{"formula": "α-cristobalite SiO2(101) with 4.9 single silanols per nm²", "case": "reaction O-SiH2(NEt2)* + OH → O-SiH(NEt2)(OH)* + H (ligand's substitution by a radical; following O-H* + SiH2(NEt2)2 → O-SiH2(NEt2)* + HNEt2; the grafted Si is bonded to one O of the surface), 1.63 nm² cell", "xc": "r2SCAN+rVV10", "remark": "an electron probably moves on adsorption; the surface has already gained unpaired spins", "zero-point correction to the adsorption energy before reaction [eV]": 0.15}
{"formula": "bare bixbyite Y2O3(111)", "case": "ligand transfer O* + COF2 → O-COF* + F*, which hands F to a top Y atom (originally bonded to 5 O), 1.94 nm² cell", "xc": "r2SCAN+rVV10", "zero-point correction to the adsorption energy before reaction [eV]": 0.05, "zero-point correction to the reaction energy (from the separated reactants to the product) [eV]": 0.05}